Task: estimate the LAK + Landauer transport result for H at the Σ9 (221)[1-10] symmetric tilt grain boundary in fcc Cu (interstitial, 1.3 solute atoms per nm²) (remark: the same calculation in r2SCAN missed its lab check on pure metals' clean boundaries).
Answer: excess specific resistance relative to the clean boundary 0.023 fΩ m², resistance-area product 0.276 fΩ m², R̄ 23.9 % and G/A (Landauer) 0.8654 ×10¹⁵ S/m²

Task: estimate the PBEsol + Landauer transport result for interstitial B at the (011) twin boundary in C54 TiSi2 (3.53 solute atoms per nm², with a the shortest axis and c the longest) (remark: the same calculation in r2SCAN missed its lab check on pure metals' clean boundaries; may not be converged).
Answer: excess specific resistance relative to the clean boundary 1.12 fΩ m², resistance-area product 1.91 fΩ m², R̄ 53.8 % and G/A (Landauer) 0.2823 ×10¹⁵ S/m²

Q: What does LAK + Landauer transport give for Cl at the Σ7 (321)[-111] symmetric tilt grain boundary in bcc Mo (interstitial, 5.38 solute atoms per nm²) (remark: the same calculation in r2SCAN missed its lab check on pure metals' clean boundaries; the solute changed the boundary's structure; may not be converged)?
A: The excess specific resistance relative to the clean boundary is 0.391 fΩ m², the resistance-area product is 1.19 fΩ m², the R̄ is 57.8 % and the G/A (Landauer) is 0.4841 ×10¹⁵ S/m².

Task: estimate the LAK + Landauer transport result for silver substituted on the Al sublattice at the symmetric (101)[010] tilt grain boundary in θ-CuAl₂ (4.34 solute atoms per nm²) (remark: the same calculation in r2SCAN missed its lab check on pure metals' clean boundaries; a lower structure of the clean boundary exists; may not be converged).
Answer: excess specific resistance relative to the clean boundary 0.031 fΩ m², resistance-area product 0.708 fΩ m², R̄ 40.4 % and G/A (Landauer) 0.5705 ×10¹⁵ S/m²